Simulation summary

DFT (PBEsol) gives BiScO3 (R3c) (under 5 GPa) a calculated lowest direct band-gap energy E_dir of 3.091 eV.
DFT (PBE) predicts that Ni2Au2CdGe (P-6m2) (on the lattice of Ni2Cu2CdGe) has an average nearest-neighbour interatomic distance of 2.497 Å and an average nearest-neighbor distance at the 14-coordinate Au site of 2.752 Å.